First-principles data

formula & symmetry & system & theory & remark & isotropic hyperfine coupling A$_{iso}$ of the ⁷³Ge nucleus [MHz] & uniaxial part (A∥ − A$_{iso}$)/2 of the Ge-73 hyperfine tensor [MHz] \\
\hline
Ge & - & substitutional Mn dopant (MnGe), at the measured lattice, charge -1, spin 2, about Cs symmetry, nucleus: Ge with 4 Ge at 2.43 to 2.46 Å, 4.01 Å from the atom with the most spin, mean of 2 alike & HSE06 & the isotropic part lacks core polarization & -3.93 & -0.14 \\
rutile GeO2 & P42/mnm & Si on Ge's site next to a vacancy of O, charge +1, spin 1/2, about C2v symmetry, nucleus: Ge with 5 O at 1.83 to 1.90 Å, with the most spin, mean of 2 alike & HSE06 & this charge is never the stable one; the isotropic part lacks core polarization & -212 & -7.13 \\
zinc-blende SiGe & F-43m & Tc on Si's site, an ordered alloy, charge 0, spin 1/2, about D2d symmetry, nucleus: Ge with 4 Si at 2.40 to 2.41 Å, 6.06 Å from the atom with the most spin, mean of 8 alike & DD-PBE0 on HSE06 geometries & the isotropic part lacks core polarization & 0.21 & 0.09 \\
C-type Y$_{2}$O$_{3}$ & - & interstitial O neighboring substitutional Ge on the Y site (O$_\text{i}$–Ge$_\text{Y}$), charge 0, spin 1/2, on the Y site with 6 O at a mean 2.28 Å, about C1 symmetry, nucleus: Ge with 4 O at 1.75 to 1.81 Å, part of the defect, 3.83 Å from the atom with the most spin & PBEsol on HSE06 geometries & this charge is never the stable one; the isotropic part lacks core polarization & -18.5 & -1.38 \\